Simulation summary

Co2PtNi (Amm2), -4.5% biaxial strain in the (100) plane | SOGGA (remark: doubtful: the average over energy may be far from the value at the Fermi level itself, and can even change the other way) | density of states N(E) averaged over approximately E_F ± 0.2 eV: 1.014 states/eV per atom | spin polarization around the Fermi energy: -63.55 %
Ba2MnSeO6 (P4/mmm, No. 123) | r²SCAN+rVV10 (remark: not the ground state) | density of states N(E) averaged over approximately E_F ± 0.2 eV: 0.105 states/eV per atom | spin polarization around the Fermi energy: 37.78 % | largest local spin magnetic moment μ_spin: 3.046 μB
Rh4Ni (R-3m, No. 166) | HSEsol | net magnetization: 0.29 Bohr magnetons per atom
MgZn4SSe4 (R3m), -0.75% biaxial strain in the (10-10) plane | MACE-MPA-0 (machine-learned potential) | V/N: 23.5 Å3/atom
Pb4Cd2O4BrCl3 (P1, No. 1), biaxially strained by +1.5% in the (010) plane, cell otherwise fixed | DFT-HSE06 | calculated bandgap: 3.29 eV
FeMn (Pmma, No. 51) | DFT-PBEsol (remark: doubtful) | V/N: 10.1 Å3/atom
CrPt (Pmma, No. 51), lattice fixed to that of VPt | DFT-r2SCAN | density of states N(E) averaged over approximately E_F ± 0.2 eV: 0.834 states/eV per atom | average v_F: 3.035 10⁵ m/s | G_VRH: 108.7 GPa | E_Hill: 278.6 GPa | Hill-averaged Poisson ratio: 0.281 | polycrystalline P-wave velocity: 4.944 km s⁻¹
Fe3Pd2Ni (C2/m, No. 12), under an applied pressure of 9 GPa | HSE12s | net magnetization: 1.89 Bohr magnetons per atom